* trigonal KNaPbCl6 (potassium sodium lead chloride) (space group No. 163): r²SCAN+rVV10 Cl 3p-band center vs. VBM (occupied states) -0.88 eV
* monoclinic C11H19NO (space group No. 4): r²SCAN+rVV10 shifted to the HSE06 gap index of refraction at 22° to the a-axis for a wavelength of 589 nm 1.62, real part of the refractive index for E ∥ b at 589 nm 1.66, n(589 nm) at 30° from c 1.77
* orthorhombic RaSeCl (space group No. 71): HSE06 calculated min. direct gap 2.65 eV, bandgap calculated with spin–orbit coupling (SOC) 2.06 eV, calculated spin-orbit-corrected direct band-gap energy 2.58 eV
* hexagonal Sc4C2BiS (space group No. 187): r²SCAN (remark: metallic, and in good metals electrons carry most of the heat) B/G ratio 1.57, longitudinal sound velocity v_L 6.14 km s⁻¹, transverse speed of sound 3.61 km s⁻¹, average elastic wave velocity v_m 4.00 km s⁻¹, Debye temperature (Θ_D) 462 K, minimal lattice thermal conductivity (k_min) 1.1 W/(m K)
* triclinic AgPd(CO3)2 (space group No. 2): r²SCAN elastic stiffness C45 0.4 GPa, elastic stiffness C46 -1.4 GPa, elastic stiffness C56 -11.2 GPa
* cubic YbIrF6 (ytterbium iridium fluoride) (space group No. 225): r²SCAN magnitude of the spin contribution to the ytterbium magnetic moment in the presence of SOC 0.68 μB, net spin moment μ_S from a spin-orbit calculation 0.79 μB per formula unit
* orthorhombic Tl2CaO4 (thallium calcium oxide) (space group No. 63): r²SCAN bulk modulus B 128 GPa
* tetragonal intermetallic Nb2MnNi9 (space group No. 123): r²SCAN magnetization M 0.0 μ_B/atom
* triclinic RbSb2(PO4)(SO4)2 (space group No. 2): r²SCAN B/G ratio 1.73, longitudinal sound velocity v_L 3.62 km s⁻¹, transverse speed of sound 2.07 km s⁻¹, average elastic wave velocity v_m 2.30 km s⁻¹, Debye temperature (Θ_D) 279 K, minimal lattice thermal conductivity (k_min) 0.72 W/(m K)
* tetragonal NiGe3P4 (space group No. 121): r²SCAN ε_2^inter(3 eV) 15, ε_2^inter(5 eV) 15
* trigonal intermetallic LiAgAl (space group No. 156): r²SCAN ħω_p 6.22 eV, Fermi velocity v_F (rms) 10.4 ×10⁵ m/s, ρ·λ 13.7 ×10⁻¹⁶ Ω m², smallest principal plasma frequency 5.06 eV, ω_p,max 6.73 eV, best-axis ρλ 11.8 ×10⁻¹⁶ Ω m²
* tetragonal Ag5(PO4)Te (space group No. 129): r²SCAN number of electrons in occupied 4d states per Ag atom 9.9, Ag 4d-band center vs. VBM (occupied states) -3.48 eV, number of electrons in occupied 3p states per P atom 1.1, P 3p-band center vs. VBM (occupied states) -6.63 eV, number of electrons in occupied 2p states per O atom 5.1, O 2p-band center vs. VBM (occupied states) -4.42 eV
* ScRhIn2 (space group I4/mmm): r²SCAN atomic volume 20 Å^3/atom
* rhombohedral Na4GaIr3S8 (sodium gallium iridium sulfide) (space group No. 166): r²SCAN energy spacing of the two uppermost valence bands 0.16 eV
* monoclinic MoMn2P12 (molybdenum manganese phosphide) (space group No. 15): r²SCAN number of electrons in occupied 4d states per Mo atom 5.5, Mo 4d-band center vs. VBM (occupied states) -2.54 eV, number of electrons in occupied 3d states per Mn atom 6.2, Mn 3d-band center vs. VBM (occupied states) -1.71 eV, number of electrons in occupied 3p states per P atom 3.4, P 3p-band center vs. VBM (occupied states) -4.71 eV
* orthorhombic RaICl (space group No. 62): r²SCAN+rVV10 chlorine electric field gradient (V_zz) 0.85 ×10²¹ V/m², chlorine electric field gradient (EFG) asymmetry parameter 0.01, magnitude of the Cl quadrupole coupling constant 1.68 MHz, Cl NQR frequency ν_NQR (highest line) 0.842 MHz